{"formula": "amorphous mixed oxide of indium, gallium and zinc in the atomic proportions 3:1:1", "case": "In atom (neighbours O at 2.07, 2.09, 2.10, 2.18, 2.20 and 2.55 Å; nearest metal In at 3.01 Å; 2.95 Å from the defect) at interstitial H (charge +1; as a hydroxyl; nearest metals In at 2.4 Å, Zn at 2.6 Å, In at 2.6 Å, In at 2.9 Å and Ga at 3.0 Å)", "xc": "HSE06 on r2SCAN geometries", "remark": "such values missed their lab check, which had only other elements; a learned potential made the glass", "¹¹⁵In C_Q [MHz]": -251, "electric field gradient asymmetry parameter": 0.81}
{"formula": "amorphous In-Ga oxide (In:Ga = 1:1)", "case": "In atom (bonded to 6 O; to 5 O without the defect; 3.82 Å from the defect) at interstitial H (charge -1; as H on metal; nearest metals Ga at 1.8 Å, In at 2.1 Å, In at 2.3 Å, In at 3.0 Å and Ga at 3.3 Å)", "xc": "HSE06 on r2SCAN geometries", "remark": "such values missed their lab check, which had only other elements; a learned potential made the glass; usually not the lowest form at this charge", "¹¹⁵In C_Q [MHz]": 342}
{"formula": "non-crystalline In-Zn oxide of metal composition In:Zn = 2:1", "case": "In atom (bonded to 5 O; 2.00 Å from the defect) at an O vacancy (charge +2; the missing O was bonded to 3 In; nearest metals In at 2.0 Å, In at 2.0 Å, In at 2.2 Å, In at 3.4 Å and In at 3.4 Å)", "xc": "r²SCAN", "remark": "such values missed their lab check, which had only other elements; a learned potential made the glass", "¹¹⁵In C_Q [MHz]": -187, "electric field gradient asymmetry parameter": 0.27}
{"formula": "reduced-density amorphous InGaZnO4 (ρ = 5.53 g cm⁻³)", "case": "In atom (bonded to 5 O and 1 H; to 5 O without the defect; 2.11 Å from the defect) at an O vacancy holding two H (charge 0; as two H on metals; the missing O was bonded to 3 In and 1 Ga; nearest metals Ga at 1.9 Å, In at 2.3 Å, In at 2.4 Å, In at 2.8 Å and Zn at 3.3 Å)", "xc": "r²SCAN", "remark": "such values missed their lab check, which had only other elements; a learned potential made the glass; includes a lasting rearrangement of the glass", "¹¹⁵In C_Q [MHz]": 272, "electric field gradient asymmetry parameter": 0.60}
{"formula": "amorphous mixed oxide of indium, gallium and zinc in the atomic proportions 1:3:6", "case": "In atom (bonded to 5 O; 2.96 Å from the defect) at interstitial H (charge +1; as a hydroxyl; nearest metals Zn at 2.3 Å, Zn at 2.4 Å, Zn at 2.8 Å, Zn at 2.9 Å and In at 2.9 Å)", "xc": "LAK on r2SCAN geometries", "remark": "such values missed their lab check, which had only other elements; a learned potential made the glass", "¹¹⁵In C_Q [MHz]": 83}
{"formula": "amorphous In-Ga-Zn oxide (In:Ga:Zn = 5:1:6)", "case": "In atom (with a share of the trapped electrons; neighbours O at 2.06, 2.17, 2.35 and 2.48 Å; nearest metal In at 2.73 Å; 4.89 Å from the defect) at interstitial H (charge -1; as a hydroxyl; nearest metals Zn at 2.6 Å, In at 2.7 Å, Ga at 2.8 Å, Zn at 2.8 Å and In at 2.8 Å)", "xc": "r²SCAN", "remark": "such values missed their lab check, which had only other elements; a learned potential made the glass; it may ionize in a larger cell; metals trap two of the electrons, and in HSE06 such forms are almost never as stable as charge +1", "¹¹⁵In C_Q [MHz]": -383, "electric field gradient asymmetry parameter": 0.72}
{"formula": "non-crystalline In-Zn oxide of metal composition In:Zn = 5:1", "case": "In atom (bonded to 6 O at 2.08 to 2.41 Å), undefected host, quenched structure no. 4", "xc": "r²SCAN", "remark": "such values missed their lab check, which had only other elements; a learned potential made the glass; the sign means little, as η is near 1", "¹¹⁵In C_Q [MHz]": 217, "electric field gradient asymmetry parameter": 0.93}
{"formula": "non-crystalline In-Ga oxide of metal composition In:Ga = 2:1", "case": "In atom (bonded to 6 O; 3.75 Å from the defect) at an O vacancy (charge +2; the missing O was bonded to 2 In and 1 Ga; nearest metals Ga at 2.0 Å, In at 2.3 Å, In at 2.6 Å, Ga at 2.9 Å and Ga at 3.7 Å)", "xc": "r²SCAN", "remark": "such values missed their lab check, which had only other elements; a learned potential made the glass", "¹¹⁵In C_Q [MHz]": -228, "electric field gradient asymmetry parameter": 0.64}
{"formula": "amorphous In-Ga-Zn oxide (In:Ga:Zn = 10:1:1)", "case": "In atom (bonded to 5 O; 3.87 Å from the defect) at interstitial H (charge -1; as H on metal; nearest metals Ga at 1.6 Å, In at 2.9 Å, In at 3.1 Å, Zn at 3.2 Å and In at 3.3 Å)", "xc": "r²SCAN", "remark": "such values missed their lab check, which had only other elements; a learned potential made the glass; the structure isn't a minimum in HSE06; usually not the lowest form at this charge", "¹¹⁵In C_Q [MHz]": 185, "electric field gradient asymmetry parameter": 0.76}
{"formula": "amorphous In-Ga-Zn oxide (In:Ga:Zn = 3:2:1)", "case": "In atom (bonded to 5 O; to 6 O without the defect; 2.36 Å from the defect) at an O vacancy (charge +2; the missing O was bonded to 4 In; nearest metals In at 2.4 Å, In at 2.4 Å, In at 2.6 Å, In at 2.7 Å and Ga at 3.3 Å)", "xc": "r²SCAN", "remark": "such values missed their lab check, which had only other elements; a learned potential made the glass; includes a lasting rearrangement of the glass", "¹¹⁵In C_Q [MHz]": 149, "electric field gradient asymmetry parameter": 0.86}
{"formula": "In2O3 in the amorphous state", "case": "In atom (bonded to 5 O; 2.83 Å from the defect) at an O vacancy (charge +2; the missing O was bonded to 3 In; nearest metals In at 2.1 Å, In at 2.2 Å, In at 2.4 Å, In at 2.8 Å and In at 3.3 Å)", "xc": "r²SCAN", "remark": "such values missed their lab check, which had only other elements; a learned potential made the glass", "¹¹⁵In C_Q [MHz]": -164, "electric field gradient asymmetry parameter": 0.51}
{"formula": "non-crystalline In-Ga oxide of metal composition In:Ga = 3:1", "case": "In atom (bonded to 5 O; 3.88 Å from the defect) at interstitial H (charge -1; as a hydroxyl; nearest metals Ga at 2.4 Å, In at 2.4 Å, In at 2.5 Å, In at 2.7 Å and In at 3.5 Å)", "xc": "LAK on r2SCAN geometries", "remark": "such values missed their lab check, which had only other elements; a learned potential made the glass; metals trap two of the electrons, and in HSE06 such forms are almost never as stable as charge +1; includes a lasting rearrangement of the glass", "¹¹⁵In C_Q [MHz]": 304}
{"formula": "non-crystalline In-Zn oxide of metal composition In:Zn = 1:2", "case": "In atom (bonded to 5 O; 2.68 Å from the defect) at interstitial H (charge +1; as a hydroxyl; nearest metals Zn at 2.4 Å, Zn at 2.5 Å, In at 2.7 Å, In at 2.7 Å and Zn at 3.0 Å)", "xc": "HSE06 on r2SCAN geometries", "remark": "such values missed their lab check, which had only other elements; a learned potential made the glass", "¹¹⁵In C_Q [MHz]": 143}
{"formula": "amorphous mixed oxide of indium, gallium and zinc in the atomic proportions 2:1:3", "case": "In atom (bonded to 6 O; to 5 O without the defect; 2.67 Å from the defect) at interstitial H (charge +1; as a hydroxyl; nearest metals Zn at 2.4 Å, In at 2.5 Å, Zn at 2.7 Å, In at 2.7 Å and Ga at 3.0 Å)", "xc": "HSE06 on r2SCAN geometries", "remark": "such values missed their lab check, which had only other elements; a learned potential made the glass; includes a lasting rearrangement of the glass", "¹¹⁵In C_Q [MHz]": -279}
{"formula": "amorphous mixed oxide of indium, gallium and zinc in the atomic proportions 3:1:2", "case": "In atom (bonded to 6 O; 3.90 Å from the defect) at an O vacancy (charge +2; the missing O was bonded to 2 In and 1 Zn; nearest metals Zn at 2.2 Å, In at 2.3 Å, In at 2.4 Å, Zn at 2.7 Å and In at 3.0 Å)", "xc": "HSE06 on r2SCAN geometries", "remark": "such values missed their lab check, which had only other elements; a learned potential made the glass; includes a lasting rearrangement of the glass", "¹¹⁵In C_Q [MHz]": -118}
{"formula": "amorphous mixed oxide of indium, gallium and zinc in the atomic proportions 2:3:1", "case": "In atom (bonded to 6 O at 2.07 to 2.43 Å), undefected host, quenched structure no. 6", "xc": "r²SCAN", "remark": "such values missed their lab check, which had only other elements; a learned potential made the glass", "¹¹⁵In C_Q [MHz]": -305, "electric field gradient asymmetry parameter": 0.24}
{"formula": "non-crystalline In-Ga oxide of metal composition In:Ga = 1:5", "case": "In atom (with a share of the trapped electrons; neighbours O at 2.09, 2.20 and 2.21 Å; nearest metal In at 2.80 Å; 2.71 Å from the defect) at interstitial H (charge -1; as a hydroxyl; nearest metals Ga at 2.3 Å, Ga at 2.6 Å, In at 2.7 Å, Ga at 2.8 Å and Ga at 3.1 Å)", "xc": "HSE06 on r2SCAN geometries", "remark": "such values missed their lab check, which had only other elements; a learned potential made the glass; metals trap two of the electrons, and in HSE06 such forms are almost never as stable as charge +1", "¹¹⁵In C_Q [MHz]": -326, "electric field gradient asymmetry parameter": 0.30}
{"formula": "non-crystalline In-Zn oxide of metal composition In:Zn = 1:3", "case": "In atom (bonded to 5 O and 1 H; to 5 O without the defect; 1.95 Å from the defect) at interstitial H (charge -1; as H on metal; nearest metals Zn at 1.6 Å, In at 1.9 Å, Zn at 2.4 Å, Zn at 3.1 Å and Zn at 3.4 Å)", "xc": "r²SCAN", "remark": "such values missed their lab check, which had only other elements; a learned potential made the glass; usually not the lowest form at this charge", "¹¹⁵In C_Q [MHz]": -119, "electric field gradient asymmetry parameter": 0.88}
{"formula": "amorphous In-Ga-Zn oxide (In:Ga:Zn = 4:1:1)", "case": "In atom (bonded to 5 O; to 6 O without the defect; 3.47 Å from the defect) at interstitial H (charge -1; as H on metal; nearest metals In at 1.8 Å, In at 3.1 Å, In at 3.4 Å, In at 3.5 Å and In at 3.5 Å)", "xc": "HSE06 on r2SCAN geometries", "remark": "such values missed their lab check, which had only other elements; a learned potential made the glass; usually not the lowest form at this charge", "¹¹⁵In C_Q [MHz]": 221}
{"formula": "amorphous mixed oxide of indium, gallium and zinc in the atomic proportions 1:2:1", "case": "In atom (with a share of the trapped electrons; neighbours O at 2.10, 2.19, 2.25 and 2.30 Å; nearest metal Ga at 2.67 Å; 1.52 Å from the defect) at an O vacancy with one H 3.5 Å away (charge -1; as H on metal; the missing O was bonded to 1 In and 2 Ga; the metals nearest to the vacant site are In at 1.5 Å, Ga at 1.7 Å, In at 2.6 Å, Ga at 2.9 Å and Ga at 3.2 Å)", "xc": "LAK on r2SCAN geometries", "remark": "such values missed their lab check, which had only other elements; a learned potential made the glass; metals trap two of the electrons, and in HSE06 such forms are almost never as stable as charge +1", "¹¹⁵In C_Q [MHz]": -377, "electric field gradient asymmetry parameter": 0.29}
{"formula": "non-crystalline In-Ga oxide of metal composition In:Ga = 1:2", "case": "In atom (bonded to 5 O at 2.06 to 2.46 Å), undefected host, quenched structure no. 5", "xc": "HSE06 on r2SCAN geometries", "remark": "such values missed their lab check, which had only other elements; a learned potential made the glass", "¹¹⁵In C_Q [MHz]": -92}
{"formula": "non-crystalline In-Zn oxide of metal composition In:Zn = 1:1", "case": "In atom (with a share of the trapped electrons; neighbours O at 2.13, 2.15, 2.23 and 2.28 Å; nearest metal Zn at 2.61 Å; 4.44 Å from the defect) at interstitial H (charge -1; as a hydroxyl; nearest metals Zn at 2.3 Å, In at 2.5 Å, Zn at 2.5 Å, Zn at 2.7 Å and In at 3.0 Å)", "xc": "r²SCAN", "remark": "such values missed their lab check, which had only other elements; a learned potential made the glass; it may ionize in a larger cell; metals trap two of the electrons, and in HSE06 such forms are almost never as stable as charge +1; includes a lasting rearrangement of the glass", "¹¹⁵In C_Q [MHz]": 260, "electric field gradient asymmetry parameter": 0.63}
{"formula": "amorphous mixed oxide of indium, gallium and zinc in the atomic proportions 1:1:2", "case": "In atom (bonded to 5 O; 3.77 Å from the defect) at interstitial H (charge +1; as a hydroxyl; nearest metals In at 2.7 Å, In at 2.8 Å, Zn at 2.9 Å, Zn at 2.9 Å and Ga at 3.1 Å)", "xc": "HSE06 on r2SCAN geometries", "remark": "such values missed their lab check, which had only other elements; a learned potential made the glass", "¹¹⁵In C_Q [MHz]": 150}